Calculations on a C atom (bonded to 3 H and N; one of 8 alike) of intact adsorbed Sn(NMe2)4 on bare Ir(111) surface (surface concentration Γ = 0.98 nm⁻²) with PBEsol ΔSCF on r²SCAN+rVV10 geometries (remark: its lab check passed, but had no case like this; partly dissociated, with a bond stretched by over 18%; at best metastable, as a reacted form is lower; a charge-transfer final state, so the main line may lie higher) yield a C 1s core-electron binding energy (CEBE) from EF on a scale anchored to one measured line of 285.05 eV. With r²SCAN ΔSCF on r²SCAN+rVV10 geometries, we obtain for a C atom (bonded to 3 H and C; one of 2 alike) of intact adsorbed AlMe2(OiPr) on OH-terminated amorphous Al2O3 (7.2 OH nm⁻²) (surface concentration Γ = 0.90 nm⁻²) (remark: its lab check passed, but had no case like this; one small patch, and a learned potential made the glass; the surface is metastable, as it has a lower form; a bond of the surface opens) an EB(C 1s) (adsorbate-free surface E_vac = 0, calibrated to one experimental line) of 289.87 eV. With HSE06 ΔSCF on r²SCAN+rVV10 geometries, we obtain for a C atom (in a molecule with no bond to the surface; bonded to 3 H and N; one of 6 alike) of intact adsorbed SiH(NMe2)3 on OH-terminated α-cristobalite SiO2(101) bearing 4.9 single Si–OH groups per square nanometer (surface concentration Γ = 0.61 nm⁻²) (remark: its lab check passed, but had no case like this) an EB(C 1s) (adsorbate-free surface E_vac = 0, calibrated to one experimental line) of 290.85 eV. Calculations on a C atom (bonded to 3 H and C; C-C 1.53 Å; one of 2 alike) of gaseous 1,3-diisopropyltriazene (Htriaz) (free molecule) with HSE06 ΔSCF on r²SCAN+rVV10 geometries yield a C 1s BE (vs. E_vac, one-point calibration to experiment) of 290.51 eV and an EB(C 1s) − EB(C 1s of C bonded to 4 H in gas-phase CH4) of -0.33 eV. With PBEsol ΔSCF on r²SCAN+rVV10 geometries, we obtain for a C atom (bonded to 2 H and 2 C) of intact adsorbed Si(nPr)(OMe)3 on hydroxylated monoclinic HfO2(-111), with 2.3 terminal OH and 2.3 bridging OH per nm² (coverage 0.76 per nm²) (remark: its lab check passed, but had no case like this) an EB(C 1s) (adsorbate-free surface E_vac = 0, calibrated to one experimental line) of 289.36 eV. With RPBE ΔSCF on r²SCAN+rVV10 geometries, we obtain for a C atom (in C10H14CuO4; bonded to H and 2 C, and to Mo of the surface) of the adsorbed product of the step Cu(acac)2 → Cu(acac)* + acac* on bare Mo(110) surface (surface concentration Γ = 0.89 nm⁻²) (remark: its lab check passed, but had no case like this; the product may have lower forms) a C 1s core-electron binding energy (CEBE) from EF on a scale anchored to one measured line of 284.17 eV. With HSE06 ΔSCF on r²SCAN+rVV10 geometries, we obtain for a C atom (in C2H9N2Si; bonded to 3 H and N; one of 2 alike) of the adsorbed product of the step N-SiH(NMe2)2* + NH3 → N-SiH(NH2)(NMe2)* + HNMe2 (earlier: SiH(NMe2)3 binds at N-H and loses NMe2 as HNMe2) on β-Si3N4(0001) surface with 6.0 NH2 and 6.0 NH groups per nm² (surface concentration Γ = 0.67 nm⁻²) (remark: its lab check passed, but had no case like this; the product may have lower forms) an EB(C 1s) (adsorbate-free surface E_vac = 0, calibrated to one experimental line) of 289.98 eV. With PBEsol ΔSCF on r²SCAN+rVV10 geometries, we obtain for a C atom (in C8H13Pt; bonded to 3 H and Pt; C-Pt 2.07 Å) of reacted Pt(MeCp)Me3 (split into C8H13Pt (on Si) and CH3 (on Si)) on clean (010) face of orthorhombic NiSi (Pnma, shortest axis b) (surface concentration Γ = 0.89 nm⁻²) (remark: its lab check passed, but had no case like this; the thin slab distorts; the surface is metastable, as it has a lower form; other products may be lower) a C 1s core-electron binding energy (CEBE) from EF on a scale anchored to one measured line of 283.99 eV. With RPBE ΔSCF on r²SCAN+rVV10 geometries, we obtain for a C atom (in C4F4; bonded to F and C, and to Ni and Al of the surface) of reacted hexafluorobutadiene (split into 2 × F (on Al) and C4F4 (on Al and Ni)) on bare NiAl(110) (coverage 1.08 per nm²) (remark: its lab check passed, but had no case like this; other products may be lower) a C 1s core-electron binding energy (CEBE) from EF on a scale anchored to one measured line of 285.48 eV. Calculations on a C atom (in C2H5O; bonded to 2 H, O and C) of reacted Si(OEt)4 (split into C6H15O3Si (on O and Zn) and C2H5O (on Zn)) on pristine am-InGaZnO4 surface (surface concentration Γ = 0.86 nm⁻²) with r²SCAN ΔSCF on r²SCAN+rVV10 geometries (remark: its lab check passed, but had no case like this; one small patch, and a learned potential made the glass; other products may be lower) yield an EB(C 1s) (adsorbate-free surface E_vac = 0, calibrated to one experimental line) of 291.87 eV. Calculations on a C atom (bonded to 3 H and Al; one of 2 alike) of gaseous hydridodimethylaluminium (AlHMe2) (isolated molecule) with RPBE ΔSCF on r²SCAN+rVV10 geometries (remark: its lab check passed, but lacked some of these elements) yield a C 1s BE (vs. E_vac, one-point calibration to experiment) of 289.65 eV and an EB(C 1s) − EB(C 1s of C bonded to 4 H in gas-phase CH4) of -1.19 eV. With r²SCAN ΔSCF on r²SCAN+rVV10 geometries, we obtain for a C atom (in C9H24HfN3; bonded to 3 H and C; one of 3 alike) of the adsorbed product of the step Hf(NEtMe)4 → Hf(NEtMe)3* + NEtMe* on clean wurtzite ZnO(10-10) (surface concentration Γ = 0.75 nm⁻²) (remark: its lab check passed, but had no case like this; the product may have lower forms) an EB(C 1s) (adsorbate-free surface E_vac = 0, calibrated to one experimental line) of 290.09 eV. Calculations on a C atom (bonded to 2 H, N and C) of gaseous butylamine (BuNH2) (isolated molecule) with RPBE ΔSCF on r²SCAN+rVV10 geometries yield a C 1s BE (vs. E_vac, one-point calibration to experiment) of 291.20 eV and an EB(C 1s) − EB(C 1s of C bonded to 4 H in gas-phase CH4) of 0.36 eV. With RPBE ΔSCF on r²SCAN+rVV10 geometries, we obtain for a C atom (bonded to 2 H, C and Ru; one of 2 alike) of intact adsorbed tricarbonyl(2,3-dimethylbutadiene)ruthenium on bare Ru(0001) surface (surface concentration Γ = 0.99 nm⁻²) (remark: its lab check passed, but had no case like this; at best metastable, as a reacted form is lower; a charge-transfer final state, so the main line may lie higher) a C 1s core-electron binding energy (CEBE) from EF on a scale anchored to one measured line of 283.75 eV. With HSE06 ΔSCF on r²SCAN+rVV10 geometries, we obtain for a C atom (in C2H6Al; bonded to 3 H and Al; one of 2 alike) of reacted AlHMe2 (inserted into a surface Si-Si bond) on H–Si(100)(2×1) with one Si–H bond per dimer atom (surface concentration Γ = 0.85 nm⁻²) (remark: its lab check passed, but had no case like this; other products may be lower) an EB(C 1s) (adsorbate-free surface E_vac = 0, calibrated to one experimental line) of 288.03 eV. With PBEsol ΔSCF on r²SCAN+rVV10 geometries, we obtain for a C atom (bonded to O and Mo; one of 5 alike) of intact adsorbed Mo(CO)6 on pristine monoclinic ZrO2(-111) (surface concentration Γ = 0.75 nm⁻²) (remark: its lab check passed, but had no case like this) an EB(C 1s) (adsorbate-free surface E_vac = 0, calibrated to one experimental line) of 291.92 eV.